ScGaOBr2 in Cmcm
functional: r2SCAN+rVV10 with independent particles and HSE06's gap, at long wavelengths
static birefringence Δn (IPA): 0.038
independent-particle refractive index in the long-wavelength limit: 2.18